Compound & Symmetry & Theory & Remark & Result \\
\hline
AuSrAs & P$\bar{6}$m2 & r2SCAN+rVV10 & - & states at Fermi level with spin-orbit coupling 0.04 per eV per atom \\
Zr4PdC2 & Cmcm & r2SCAN & - & mean Bader basin volume (Zr) 14.4 Å³; mean Bader basin volume (Pd) 26.5 Å³; mean Bader basin volume (C) 15.5 Å³ \\
AlRu$_{4}$Zr$_{3}$ & Pmmm & r2SCAN & - & reflectance (450 nm) 50 %; reflectance (550 nm) 48 %; reflectance (633 nm) 48 %; reflectance (650 nm) 48 % \\
CaSr$_{3}$Ba$_{3}$ & P6$_{3}$/m & r2SCAN & - & plasma frequency 0.78 eV; rms Fermi velocity 2.02 ×10⁵ m/s; resistivity times mean free path 183 ×10⁻¹⁶ Ω m²; lowest plasma frequency 0.56 eV; highest plasma frequency 1.09 eV; resistivity times mean free path along best axis 97.5 ×10⁻¹⁶ Ω m² \\
Ta6NbMo5 & Cmmm & r2SCAN & - & calculated band gap 0.00 eV \\
Cu$_{3}$Pd$_{2}$Sc$_{4}$ & C2/m & r2SCAN & - & resistivity times mean free path along worst axis 16.2 ×10⁻¹⁶ Ω m² \\
HfAc$_{2}$SrO$_{6}$ & R3 & r2SCAN & - & calculated least direct gap 4.68 eV; calculated band gap with spin-orbit coupling 4.35 eV \\
Pt$_{7}$MgSi$_{2}$ & I4/mmm & r2SCAN & - & states at the Fermi level per eV per atom of its element (Pt 5d) 0.41; states at the Fermi level per eV per atom of its element (Si 3p) 0.22 \\
Mn$_{3}$K$_{4}$F$_{12}$ & I4$_{1}$/amd & r2SCAN+U shifted to the HSE06 gap & - & onset of direct absorption at 1 per μm 3.09 eV; calculated onset above band gap 0.16 eV; onset of direct absorption at 10 per μm 3.27 eV; direct absorption at 589 nm 0.00 per μm; efficiency of an ideal solar cell 0.5 μm thick by direct absorption 2.5 % \\
KRuCl4 & P-1 & r2SCAN+rVV10 & - & field gradient Vzz (K) 1.11 ×10²¹ V/m²; field gradient's asymmetry (K) 0.99; quadrupole coupling size (K) 1.62 MHz; highest NQR line (K) 0.932 MHz; field gradient Vzz (Ru) -17.9 ×10²¹ V/m²; field gradient's asymmetry (Ru) 0.08 \\
Zn$_{8}$Pd$_{3}$La$_{3}$ & Immm & r2SCAN & - & width of hyperbolic range 0.00 eV; mean interband ε2 from 800 to 2500 nm 50 \\
Cr$_{4}$InCoSe$_{8}$ & F$\bar{4}$3m & r2SCAN & - & net moment 0.71 μB/atom \\
SrCrO(AsO4) & C2/c & r2SCAN+U shifted to the HSE06 gap & - & onset of direct absorption at 1 per μm 3.43 eV; calculated onset above band gap 0.18 eV; onset of direct absorption at 10 per μm 4.97 eV; direct absorption at 589 nm 0.00 per μm; efficiency of an ideal solar cell 0.5 μm thick by direct absorption 1.4 % \\
Sc6CS5 & C2/m & r2SCAN & metallic, and in good metals electrons carry most of the heat & bulk over shear modulus 1.46; longitudinal sound speed 7.51 km/s; transverse sound speed 4.49 km/s; mean sound speed 4.97 km/s; Debye temperature 575 K; minimum lattice thermal conductivity 1.4 W/(m K) \\
Ag$_{2}$CuPd$_{6}$ & Fmmm & r2SCAN & - & electrons per atom (filled shells, Pd 4d) 9.4; band centre from the Fermi level (filled shells, Pd 4d) -2.23 eV; electrons per atom (filled shells, Cu 3d) 9.8; band centre from the Fermi level (filled shells, Cu 3d) -1.87 eV; electrons per atom (filled shells, Ag 4d) 9.8; band centre from the Fermi level (filled shells, Ag 4d) -4.30 eV \\
PaFeRa$_{2}$O$_{6}$ & Fm$\bar{3}$m & r2SCAN+U shifted to the HSE06 gap & - & refractive index at long wavelengths 2.12; electronic permittivity 4.51; refractive index at 589 nm 2.19; Abbe number 24; onset of direct absorption at 1 per μm 3.70 eV; calculated onset above band gap 0.19 eV \\
Y2RuPt & P4/mmm & r2SCAN & - & absorption of a small sphere in water (400 to 700 nm) 21 μm²/μm³; absorption of a small sphere in water (700 to 1350 nm) 6.6 μm²/μm³ \\
AlAu$_{2}$Mg$_{3}$Ca$_{2}$ & Cm & r2SCAN & - & elastic constant (C44) 48.3 GPa; elastic constant (C55) 19.8 GPa; elastic constant (C66) 29.9 GPa; elastic constant (C15) -2.7 GPa; elastic constant (C25) 1.7 GPa; elastic constant (C35) -2.3 GPa \\
ScLuO$_{3}$ & P6$_{3}$/mmc & HSE06 & - & calculated least direct gap 4.81 eV; calculated band gap with spin-orbit coupling 4.77 eV; calculated least direct gap with spin-orbit coupling 4.79 eV \\
Mg5TaIr6 & Immm & r2SCAN & - & width of hyperbolic range 0.00 eV; mean interband ε2 from 800 to 2500 nm 30 \\
AlAuPd & Cmcm & r2SCAN & - & mean Bader basin volume (Pd) 19.0 Å³; mean Bader basin volume (Au) 21.3 Å³; mean Bader basin volume (Al) 5.6 Å³ \\
Ta4SiB & P4/mcc & r2SCAN & - & states at Fermi level with spin-orbit coupling 0.36 per eV per atom; cohesive energy with spin-orbit coupling 7.47 eV/atom \\
ZrMg$_{2}$O$_{4}$ & C2/m & r2SCAN & - & elastic constant (C46) 33.0 GPa \\
CuBi$_{3}$O$_{6}$ & P2/m & r2SCAN & - & calculated band gap 0.73 eV \\